r2SCAN+rVV10 run on Y2Bi (space group P4/nmm) finished: electrons per atom (filled shells, Y 4d) = 2.1, band centre from the Fermi level (filled shells, Y 4d) = -1.68 eV, electrons per atom (filled shells, Bi 6s) = 1.6, band centre from the Fermi level (filled shells, Bi 6s) = -11.48 eV, electrons per atom (filled shells, Bi 6p) = 3.8, band centre from the Fermi level (filled shells, Bi 6p) = -3.13 eV
r2SCAN shifted to the HSE06 gap run on CuCo4AlSe8 (space group F-43m) finished: refractive index at long wavelengths = 3.53, electronic permittivity = 12.5, refractive index at 589 nm = 4.81, onset of direct absorption at 1 per μm = 1.87 eV, calculated onset above band gap = 0.77 eV, onset of direct absorption at 10 per μm = 1.94 eV